LDA run on cotunnite-type calcium fluoride, Pb-on-Ca substitution, site fraction 1/8 (remark: doubtful: it includes the strain energy of another functional's geometry) finished: energy of substitution = 5.3 eV
vdW-DF2 run on tetragonal aluminum arsenide [P4_2/mnm, #136], Si-on-As substitution, site fraction 1/16 finished: calculated maximum bandgap in the neighbourhood of the Fermi energy = 1.227 eV, calculated energy separation between the highest filled and lowest empty states = 0.000 eV [experiment: undoped AlAs (zincblende, F-43m): band gap 2.15 eV (298 K)]
r²SCAN run on orthorhombic Ni4TiSi3 [Cmm2, #35] finished: unit-cell edge length a = 5.192 angstrom, lattice constant b = 7.270 angstrom, lattice constant c = 4.954 angstrom, ρ = 6.516 g/cm3, nearest-neighbor distance averaged over all atoms = 2.371 angstrom, average distance between Ni and its 12 nearest neighbours = 2.543 angstrom
HSE06+D3 run on rhombohedral Sc2CF2 [R-3m, #166] finished: calculated VBM–CBM gap = 1.9 eV
PBEsol run on tetragonal Ti2Fe [I4/mmm, #139] finished: volume = 14 Å3/atom
BEEF-vdW run on tetragonal LaIr2In2 (1 0 0) surface [I4/mmm, #139], 4.3 Å slab (remark: doubtful: it includes the strain energy of another functional's geometry) finished: surface energy γ = 0.9 J/m2
r²SCAN run on tetragonal La8Sn5P [I-4, #82], neutral La-site vacancy (9-fold site), relative to the pure elements, supercell of 28 atoms finished: defect formation enthalpy ΔH_f = 2.5 eV
vdW-DF2 run on orthorhombic Sc4TaPN4 [Immm, #71] finished: density of states within about 0.4 eV of the Fermi energy = 0.238 states/eV per atom, excess enthalpy over a mechanical mixture of Immm Sc4TaN5 and Immm Sc4TaP5 = 167.1 meV per atom
PBEsol run on monoclinic Ir2Co2NiAl5 (1 1 0) surface [P2/m, #10], 7.9 Å slab finished: work function = 4.5 eV
HSE06+D3(BJ) run on Hf3Se2 [I4/mmm], sheet, 3 layers finished: calculated VBM–CBM gap = 0.0 eV
rVV10 run on monoclinic GeNO2 [Pm, #6], neutral N-site vacancy (site 1 of 2), relative to the pure elements, supercell of 32 atoms finished: defect formation enthalpy ΔH_f = 5.2 eV
LDA run on orthorhombic trinickel boride (1 0 0) surface [Cmcm, #63], 6.8 Å slab finished: density of states within about 0.2 eV of the Fermi energy = 0.945 states/eV per atom